the gas-phase protolysis Ru(CH2CHCH2)2(cod) + HCOOH → Ru(CH2CHCH2)(HCOO)(cod) + CH3CHCH2, cod: 1,5-cyclooctadiene by transition-state theory with Eckart tunneling on PW6B95-D3(BJ)//ωB97X-D3(BJ) (remark: the same calculation in ωB97M-V missed its lab check on rates; part of the path wasn't followed, so the barrier may be higher; a far lower saddle may exist) → log₁₀ of the rate coefficient in cm³ molecule⁻¹ s⁻¹ at 100 °C in the high-pressure limit -21.0, log₁₀ of the rate coefficient in cm³ molecule⁻¹ s⁻¹ at 200 °C in the high-pressure limit -19.7, log₁₀ of the rate coefficient in cm³ molecule⁻¹ s⁻¹ at 300 °C in the high-pressure limit -18.8, log₁₀ of the rate coefficient in cm³ molecule⁻¹ s⁻¹ at 400 °C in the high-pressure limit -18.2
gas-phase reaction SiH(CH3)2(OH) + H2O → SiH(CH3)(OH)2 + CH4 by transition-state theory with Eckart tunneling on PW6B95-D3(BJ)//ωB97X-D3(BJ) (remark: the same calculation in ωB97M-V missed its lab check on rates) → log₁₀ of the rate coefficient in cm³ molecule⁻¹ s⁻¹ at 100 °C in the high-pressure limit -37.1, log₁₀ of the rate coefficient in cm³ molecule⁻¹ s⁻¹ at 200 °C in the high-pressure limit -32.4, log₁₀ of the rate coefficient in cm³ molecule⁻¹ s⁻¹ at 300 °C in the high-pressure limit -29.3, log₁₀ of the rate coefficient in cm³ molecule⁻¹ s⁻¹ at 400 °C in the high-pressure limit -27.1
gas-phase reaction Ta(CH3)Cl2I2 + HI → TaCl2I3 + CH4 by transition-state theory with Eckart tunneling on PBE0-D3(BJ)//ωB97X-D3(BJ) (remark: the same calculation in ωB97M-V missed its lab check on rates) → log₁₀ of the rate coefficient in cm³ molecule⁻¹ s⁻¹ at 100 °C in the high-pressure limit -18.5, log₁₀ of the rate coefficient in cm³ molecule⁻¹ s⁻¹ at 200 °C in the high-pressure limit -17.7, log₁₀ of the rate coefficient in cm³ molecule⁻¹ s⁻¹ at 300 °C in the high-pressure limit -17.1, log₁₀ of the rate coefficient in cm³ molecule⁻¹ s⁻¹ at 400 °C in the high-pressure limit -16.7
gas-phase reaction Si(OCH3)4 + HBr → SiBr(OCH3)3 + CH3OH by transition-state theory with Eckart tunneling on ωB97M-V//ωB97X-D3(BJ) (remark: this method missed its lab check on rates) → log₁₀ of the rate coefficient in cm³ molecule⁻¹ s⁻¹ at 100 °C in the high-pressure limit -24.2, log₁₀ of the rate coefficient in cm³ molecule⁻¹ s⁻¹ at 200 °C in the high-pressure limit -22.0, log₁₀ of the rate coefficient in cm³ molecule⁻¹ s⁻¹ at 300 °C in the high-pressure limit -20.5, log₁₀ of the rate coefficient in cm³ molecule⁻¹ s⁻¹ at 400 °C in the high-pressure limit -19.4
gas-phase abstraction Pt(CH3)2(cod) + Br → Pt(cyclo[CH2CH2CHCHCH2CHCHCH])(CH3)2 + HBr, cod: 1,5-cyclooctadiene by transition-state theory with Eckart tunneling on r²SCAN-D4//ωB97X-D3(BJ) (remark: not checked against measurements) → log₁₀ of the rate coefficient in cm³ molecule⁻¹ s⁻¹ at 100 °C in the high-pressure limit -9.6, log₁₀ of the rate coefficient in cm³ molecule⁻¹ s⁻¹ at 200 °C in the high-pressure limit -9.5, log₁₀ of the rate coefficient in cm³ molecule⁻¹ s⁻¹ at 300 °C in the high-pressure limit -9.5, log₁₀ of the rate coefficient in cm³ molecule⁻¹ s⁻¹ at 400 °C in the high-pressure limit -9.5
gas-phase ligand-exchange reaction RuHF4 + SiH4 → RuH2F3 + SiH3F by transition-state theory with Eckart tunneling on r²SCAN-D4//ωB97X-D3(BJ) (remark: not checked against measurements; needs a change of spin, so may be far slower) → log10 of the high-pressure-limit rate constant (cm³ molecule⁻¹ s⁻¹) at 100 °C on the quartet surface -18.2, log10 of the high-pressure-limit rate constant (cm³ molecule⁻¹ s⁻¹) at 200 °C on the quartet surface -17.1, log10 of the high-pressure-limit rate constant (cm³ molecule⁻¹ s⁻¹) at 300 °C on the quartet surface -16.3, log10 of the high-pressure-limit rate constant (cm³ molecule⁻¹ s⁻¹) at 400 °C on the quartet surface -15.7
gas-phase reaction Si(CH3)3(N(CH3)2) + SiCl(OSiH3)3 → SiCl(CH3)3 + Si(OSiH3)3(N(CH3)2), second reactant: a molecular model of a chloride; surface modeled: silica by transition-state theory with Eckart tunneling on PBE0-D3(BJ)//ωB97X-D3(BJ) (remark: not checked against measurements; part of the path wasn't followed, so the barrier may be higher) → log₁₀ of the rate coefficient in cm³ molecule⁻¹ s⁻¹ at 100 °C in the high-pressure limit -32.7, log₁₀ of the rate coefficient in cm³ molecule⁻¹ s⁻¹ at 200 °C in the high-pressure limit -29.7, log₁₀ of the rate coefficient in cm³ molecule⁻¹ s⁻¹ at 300 °C in the high-pressure limit -27.7, log₁₀ of the rate coefficient in cm³ molecule⁻¹ s⁻¹ at 400 °C in the high-pressure limit -26.2
gas-phase ligand-exchange reaction MoO2I2 + BCl3 → MoO2ClI + BCl2I by transition-state theory with Eckart tunneling on PW6B95-D3(BJ)//ωB97X-D3(BJ) (remark: not checked against measurements; a lower saddle may exist) → log₁₀ of the rate coefficient in cm³ molecule⁻¹ s⁻¹ at 100 °C in the high-pressure limit -23.7, log₁₀ of the rate coefficient in cm³ molecule⁻¹ s⁻¹ at 200 °C in the high-pressure limit -21.8, log₁₀ of the rate coefficient in cm³ molecule⁻¹ s⁻¹ at 300 °C in the high-pressure limit -20.6, log₁₀ of the rate coefficient in cm³ molecule⁻¹ s⁻¹ at 400 °C in the high-pressure limit -19.7
addition channel of the gas-phase MoOCl4 + HBr reaction leading to Mo(OH)BrCl4 by transition-state theory with Eckart tunneling on PBE0-D3(BJ)//ωB97X-D3(BJ) (remark: not checked against measurements; may be far slower at low pressure) → log₁₀ of the rate coefficient in cm³ molecule⁻¹ s⁻¹ at 100 °C in the high-pressure limit -26.0, log₁₀ of the rate coefficient in cm³ molecule⁻¹ s⁻¹ at 200 °C in the high-pressure limit -23.4, log₁₀ of the rate coefficient in cm³ molecule⁻¹ s⁻¹ at 300 °C in the high-pressure limit -21.6, log₁₀ of the rate coefficient in cm³ molecule⁻¹ s⁻¹ at 400 °C in the high-pressure limit -20.3
gas-phase reaction Ga(CH3)2(NH2) + NH3 → Ga(CH3)(NH2)2 + CH4 by transition-state theory with Eckart tunneling on CCSD(T)//ωB97X-D3(BJ) (remark: the same calculation in ωB97M-V missed its lab check on rates; its basis overbinds saddles with such heavy atoms, so the barrier is probably too low) → log₁₀ of the rate coefficient in cm³ molecule⁻¹ s⁻¹ at 100 °C in the high-pressure limit -26.0, log₁₀ of the rate coefficient in cm³ molecule⁻¹ s⁻¹ at 200 °C in the high-pressure limit -23.5, log₁₀ of the rate coefficient in cm³ molecule⁻¹ s⁻¹ at 300 °C in the high-pressure limit -21.6, log₁₀ of the rate coefficient in cm³ molecule⁻¹ s⁻¹ at 400 °C in the high-pressure limit -20.3
gas-phase ligand-exchange reaction Al(CH3)2Cl + SnCl4 → Al(CH3)Cl2 + Sn(CH3)Cl3 by transition-state theory with Eckart tunneling on r²SCAN-D4//ωB97X-D3(BJ) (remark: not checked against measurements; overstated, as the saddle lies below the reactants) → log₁₀ of the rate coefficient in cm³ molecule⁻¹ s⁻¹ at 100 °C in the high-pressure limit -14.4, log₁₀ of the rate coefficient in cm³ molecule⁻¹ s⁻¹ at 200 °C in the high-pressure limit -14.5, log₁₀ of the rate coefficient in cm³ molecule⁻¹ s⁻¹ at 300 °C in the high-pressure limit -14.6, log₁₀ of the rate coefficient in cm³ molecule⁻¹ s⁻¹ at 400 °C in the high-pressure limit -14.6
gas-phase protolysis Pt(MeCp)(CH3)3 + CH3C(O)OH → Pt(CH3C(O)O)(MeCp)(CH3)2 + CH4 by transition-state theory with Eckart tunneling on PBE0-D3(BJ)//ωB97X-D3(BJ) (remark: the same calculation in ωB97M-V missed its lab check on rates) → log₁₀ of the rate coefficient in cm³ molecule⁻¹ s⁻¹ at 100 °C in the high-pressure limit -30.6, log₁₀ of the rate coefficient in cm³ molecule⁻¹ s⁻¹ at 200 °C in the high-pressure limit -27.5, log₁₀ of the rate coefficient in cm³ molecule⁻¹ s⁻¹ at 300 °C in the high-pressure limit -25.4, log₁₀ of the rate coefficient in cm³ molecule⁻¹ s⁻¹ at 400 °C in the high-pressure limit -23.9
gas-phase abstraction by OH from the iridium dicarbonyl Ir(EtCp)(CO)2, yielding Ir(cyclo[C(CHCH3)CHCHCHCH])(CO)2 and H2O by transition-state theory with Eckart tunneling on PW6B95-D3(BJ)//ωB97X-D3(BJ) (remark: not checked against measurements; overstated, as the saddle lies below the reactants) → log₁₀ of the rate coefficient in cm³ molecule⁻¹ s⁻¹ at 100 °C in the high-pressure limit -10.4, log₁₀ of the rate coefficient in cm³ molecule⁻¹ s⁻¹ at 200 °C in the high-pressure limit -11.0, log₁₀ of the rate coefficient in cm³ molecule⁻¹ s⁻¹ at 300 °C in the high-pressure limit -11.4, log₁₀ of the rate coefficient in cm³ molecule⁻¹ s⁻¹ at 400 °C in the high-pressure limit -11.6
gas-phase silyl group transfer between SiF4 and Si2Cl6 producing SiCl3SiF3 and SiCl3F by transition-state theory with Eckart tunneling on PBE0-D3(BJ)//ωB97X-D3(BJ) (remark: not checked against measurements) → log₁₀ of the rate coefficient in cm³ molecule⁻¹ s⁻¹ at 100 °C in the high-pressure limit -56.4, log₁₀ of the rate coefficient in cm³ molecule⁻¹ s⁻¹ at 200 °C in the high-pressure limit -47.5, log₁₀ of the rate coefficient in cm³ molecule⁻¹ s⁻¹ at 300 °C in the high-pressure limit -41.7, log₁₀ of the rate coefficient in cm³ molecule⁻¹ s⁻¹ at 400 °C in the high-pressure limit -37.6
the gas-phase oxidative addition RhCl(CO)2 + GeH4 → RhH(GeH3)Cl(CO)2 by transition-state theory with Eckart tunneling on PBE0-D3(BJ)//ωB97X-D3(BJ) (remark: the same calculation in ωB97M-V missed its lab check on rates; in ωB97M-V at 300 °C it's limited by collisions, so only an upper bound; overstated, as the saddle lies below the reactants; may be far slower at low pressure) → log₁₀ of the rate coefficient in cm³ molecule⁻¹ s⁻¹ at 100 °C in the high-pressure limit -9.5, log₁₀ of the rate coefficient in cm³ molecule⁻¹ s⁻¹ at 200 °C in the high-pressure limit -9.5, log₁₀ of the rate coefficient in cm³ molecule⁻¹ s⁻¹ at 300 °C in the high-pressure limit -9.4, log₁₀ of the rate coefficient in cm³ molecule⁻¹ s⁻¹ at 400 °C in the high-pressure limit -9.5
gas-phase ligand exchange Co(EtCp)2 + AlH3 → CoH(EtCp) + AlH2(EtCp) by transition-state theory with Eckart tunneling on PW6B95-D3(BJ)//ωB97X-D3(BJ) (remark: not checked against measurements; needs a change of spin, so may be far slower; another path, which needs no crossing of spins, may set the rate; overstated, as the saddle lies below the reactants) → log10 of the high-pressure-limit rate constant (cm³ molecule⁻¹ s⁻¹) at 100 °C on the quartet surface -16.6, log10 of the high-pressure-limit rate constant (cm³ molecule⁻¹ s⁻¹) at 200 °C on the quartet surface -14.2, log10 of the high-pressure-limit rate constant (cm³ molecule⁻¹ s⁻¹) at 300 °C on the quartet surface -12.9, log10 of the high-pressure-limit rate constant (cm³ molecule⁻¹ s⁻¹) at 400 °C on the quartet surface -12.5
gas-phase protolysis TaHCp2(OH)2 + H2O → TaCp2(OH)3 + H2 by transition-state theory with Eckart tunneling on PBE0-D3(BJ)//ωB97X-D3(BJ) (remark: the same calculation in ωB97M-V missed its lab check on rates) → log₁₀ of the rate coefficient in cm³ molecule⁻¹ s⁻¹ at 100 °C in the high-pressure limit -23.7, log₁₀ of the rate coefficient in cm³ molecule⁻¹ s⁻¹ at 200 °C in the high-pressure limit -21.5, log₁₀ of the rate coefficient in cm³ molecule⁻¹ s⁻¹ at 300 °C in the high-pressure limit -20.1, log₁₀ of the rate coefficient in cm³ molecule⁻¹ s⁻¹ at 400 °C in the high-pressure limit -19.0
gas-phase reaction Al(C2H5)3 + HBr → Al(C2H5)2Br + C2H6 by transition-state theory with Eckart tunneling on PW6B95-D3(BJ)//ωB97X-D3(BJ) (remark: the same calculation in ωB97M-V missed its lab check on rates; overstated, as the saddle lies below the reactants) → log₁₀ of the rate coefficient in cm³ molecule⁻¹ s⁻¹ at 100 °C in the high-pressure limit -12.1, log₁₀ of the rate coefficient in cm³ molecule⁻¹ s⁻¹ at 200 °C in the high-pressure limit -12.3, log₁₀ of the rate coefficient in cm³ molecule⁻¹ s⁻¹ at 300 °C in the high-pressure limit -12.5, log₁₀ of the rate coefficient in cm³ molecule⁻¹ s⁻¹ at 400 °C in the high-pressure limit -12.5
gas-phase oxidative addition IrCp + H2O → IrHCp(OH) by transition-state theory with Eckart tunneling on PBE0-D3(BJ)//ωB97X-D3(BJ) (remark: the same calculation in ωB97M-V missed its lab check on rates; needs a change of spin, so may be far slower; another path, which needs no crossing of spins, may set the rate; overstated, as the saddle lies below the reactants; may be far slower at low pressure; strong spin-orbit coupling is left out) → common logarithm of the limiting high-pressure second-order rate constant in cm³/(molecule·s) at 100 °C via the singlet pathway -9.3, common logarithm of the limiting high-pressure second-order rate constant in cm³/(molecule·s) at 200 °C via the singlet pathway -9.2, common logarithm of the limiting high-pressure second-order rate constant in cm³/(molecule·s) at 300 °C via the singlet pathway -9.4, common logarithm of the limiting high-pressure second-order rate constant in cm³/(molecule·s) at 400 °C via the singlet pathway -9.8
gas-phase oxidative addition RhCp(CO) + HF → RhHCpF(CO) by transition-state theory with Eckart tunneling on r²SCAN-D4//ωB97X-D3(BJ) (remark: the same calculation in ωB97M-V missed its lab check on rates; may be far slower at low pressure) → log₁₀ of the rate coefficient in cm³ molecule⁻¹ s⁻¹ at 100 °C in the high-pressure limit -10.8, log₁₀ of the rate coefficient in cm³ molecule⁻¹ s⁻¹ at 200 °C in the high-pressure limit -11.3, log₁₀ of the rate coefficient in cm³ molecule⁻¹ s⁻¹ at 300 °C in the high-pressure limit -11.6, log₁₀ of the rate coefficient in cm³ molecule⁻¹ s⁻¹ at 400 °C in the high-pressure limit -11.8
the gas-phase protolysis SiH2I2 + HBr → SiH2BrI + HI by transition-state theory with Eckart tunneling on ωB97M-V//ωB97X-D3(BJ) (remark: this method missed its lab check on rates) → log₁₀ of the rate coefficient in cm³ molecule⁻¹ s⁻¹ at 100 °C in the high-pressure limit -33.8, log₁₀ of the rate coefficient in cm³ molecule⁻¹ s⁻¹ at 200 °C in the high-pressure limit -29.3, log₁₀ of the rate coefficient in cm³ molecule⁻¹ s⁻¹ at 300 °C in the high-pressure limit -26.4, log₁₀ of the rate coefficient in cm³ molecule⁻¹ s⁻¹ at 400 °C in the high-pressure limit -24.4
gas-phase reaction Hf(OH)2Cl2 + H2O → Hf(OH)3Cl + HCl by transition-state theory with Eckart tunneling on PW6B95-D3(BJ)//ωB97X-D3(BJ) (remark: the same calculation in ωB97M-V missed its lab check on rates) → log₁₀ of the rate coefficient in cm³ molecule⁻¹ s⁻¹ at 100 °C in the high-pressure limit -17.0, log₁₀ of the rate coefficient in cm³ molecule⁻¹ s⁻¹ at 200 °C in the high-pressure limit -16.2, log₁₀ of the rate coefficient in cm³ molecule⁻¹ s⁻¹ at 300 °C in the high-pressure limit -15.6, log₁₀ of the rate coefficient in cm³ molecule⁻¹ s⁻¹ at 400 °C in the high-pressure limit -15.2
gas-phase oxidative addition WCp2 + H2S → WHCp2(SH) by transition-state theory with Eckart tunneling on r²SCAN-D4//ωB97X-D3(BJ) (remark: the same calculation in ωB97M-V missed its lab check on rates; part of the path wasn't followed, so the barrier may be higher; needs a change of spin, so may be far slower; may be far slower at low pressure; a path in another spin may be far faster; strong spin-orbit coupling is left out) → log10 of the triplet-channel high-pressure limiting rate coefficient in cm³ molecule⁻¹ s⁻¹ at 100 °C -14.6, log10 of the triplet-channel high-pressure limiting rate coefficient in cm³ molecule⁻¹ s⁻¹ at 200 °C -14.2, log10 of the triplet-channel high-pressure limiting rate coefficient in cm³ molecule⁻¹ s⁻¹ at 300 °C -14.0, log10 of the triplet-channel high-pressure limiting rate coefficient in cm³ molecule⁻¹ s⁻¹ at 400 °C -13.7
gas-phase oxidative addition Rh(C2H4)Cp + SiHCl3 → RhH(SiCl3)(C2H4)Cp by transition-state theory with Eckart tunneling on ωB97M-V//ωB97X-D3(BJ) (remark: this method missed its lab check on rates; overstated, as the saddle lies below the reactants; may be far slower at low pressure) → log₁₀ of the rate coefficient in cm³ molecule⁻¹ s⁻¹ at 100 °C in the high-pressure limit -12.3, log₁₀ of the rate coefficient in cm³ molecule⁻¹ s⁻¹ at 200 °C in the high-pressure limit -12.9, log₁₀ of the rate coefficient in cm³ molecule⁻¹ s⁻¹ at 300 °C in the high-pressure limit -13.3, log₁₀ of the rate coefficient in cm³ molecule⁻¹ s⁻¹ at 400 °C in the high-pressure limit -13.6